crystal & case & method & remark & H-H bond length within the adsorbate [Å] \\
\hline
adsorbed H2 on Ir(111) & - & rev-vdW-DF2 & - & 0.75 \\
H2 adsorbed on the Al-terminated RuAl(100) surface pre-covered by 14.9 F nm⁻² & 1.07 nm² cell & rev-vdW-DF2 & the surface itself rearranges & 0.75 \\